According to BEEF-vdW, the (11-20) surface of ThCd2 (P6/mmm) (7.5 Å film) (remark: doubtful: it includes the strain energy of another functional's geometry) has a surface energy of 0.93 J/m².
At the LDA level, the (1 1 0) facet of BaKSb (F-43m, cubic) (11.5 Å thick film) (remark: doubtful: it includes the strain energy of another functional's geometry) shows a surface energy of 0.39 J/m².
At the EAM (force field) level, the (0 1 0) facet of CoNi3Pt2 (Cm, monoclinic) (6.6 Å thick film) shows a surface energy of 2.55 J/m².
According to WC, the (1 0 0) facet of CoGeZr (P4/nmm, tetragonal) (9.5 Å thick film) (remark: doubtful: it includes the strain energy of another functional's geometry) has a surface energy of 2.31 J/m².
At the BEEF-vdW level, the (10-10) surface of La3IrNi2Sn3 (P-62m) (6.4 Å film) (remark: doubtful: it includes the strain energy of another functional's geometry) shows a surface energy of 1.11 J/m².
At the PBEsol level, the (1 1 0) facet of CoFe2Ni2Pt (P4mm, tetragonal) (3.6 Å thick film) shows a surface energy of 2.52 J/m².
According to MS-B86bl, the (10-11) facet of C2Ta3 (R-3c, rhombohedral) (4.5 Å thick film) (remark: doubtful: it includes the strain energy of another functional's geometry) has a surface energy of 3.18 J/m².
At the r2SCAN level, the (1 0 0) facet of Al5HfRh2 (I4/mmm, tetragonal) (4.1 Å thick film) shows a surface energy of 2.01 J/m².
At the r2SCAN level, the (0 0 1) facet of Cl2HfTe2 (C2/m, monoclinic) (12.9 Å thick film) (remark: doubtful: it includes the strain energy of another functional's geometry) shows a surface energy of -0.04 J/m².
At the PET-OMat-S (machine-learned potential) level, the (1 1 0) facet of FeMnNi2 (Pmmm, orthorhombic) (6.0 Å thick film) (remark: not the ground state) shows a surface energy of 1.96 J/m².
According to BEEF-vdW, the (10-10) facet of Au3CuPd2Sn6 (P-3m1, trigonal) (10.9 Å thick film) (remark: doubtful: it includes the strain energy of another functional's geometry) has a surface energy of 0.71 J/m².
According to HSE06, the (010) surface of Cd3Zn2S3Te2 (Cm) (4.2 Å film) has a surface energy of 0.23 J/m².